DD-PBE0 + transition-state theory with r²SCAN prefactors run on oxygen vacancy (V_O) in amorphous indium gallium oxide with In:Ga = 1:2, 180-atom sample no. 6 (remark: a learned potential made the glass; not checked against measurements; corrected for the glass's own relaxation) finished: log10 of the pre-exponential factor of the diffusion coefficient in cm²/s, q = +2, from 100 to 400 °C = -0.4
r²SCAN + transition-state theory run on H_i in a melt-quenched a-InGaZnO₄ model, dT/dt = -270 K/ps during the quench, 168-atom sample no. 4 (remark: a learned potential made the glass; the activation energy is too high, to judge by measurements) finished: log10 of the pre-exponential factor of the diffusion coefficient in cm²/s, q = +1, from 100 to 400 °C = -2.5
HISS + transition-state theory with r²SCAN prefactors run on oxygen vacancy (V_O) in amorphous gallium zinc oxide with Ga:Zn = 1:1, 162-atom sample no. 5 (remark: a learned potential made the glass; not checked against measurements; a lower path may be missing) finished: log10 of the pre-exponential factor of the diffusion coefficient in cm²/s, q = +2, from 100 to 400 °C = -0.5